matlockite-type calcium hydride bromide, scheme: MBD-FI, parts: layers by HSE06 without dispersion (on r²SCAN+rVV10's structures) -> exfoliation energy (HSE06, no vdW correction) -1.6 meV/Å²